{"compound": "B1 AlN", "system": "uniaxial strain ε = +0.75% along [001]", "method": "r²SCANh", "computed band gap [eV]": 6.2, "observed": "unstrained AlN (wurtzite, P63mc): band gap = 6.0 eV (300 K)"}
{"compound": "Sc3Cu3SeS5", "space_group": "P31m", "method": "HSE06", "volume [Å³ per atom]": 19}
{"compound": "YMn2Sn2", "space_group": "I4/mmm", "method": "PBEsol", "remark": "not the ground state", "density [g/cm³]": 7.328, "mean distance to the nearest neighbour [Å]": 2.698, "lattice constant a [Å]": 4.068, "lattice constant c [Å]": 11.95, "mean distance from the Y site to its 8 nearest neighbours [Å]": 3.205}
{"compound": "Ta5Cr4Mo", "space_group": "P4/mmm", "method": "HSE06", "volume [Å³ per atom]": 15}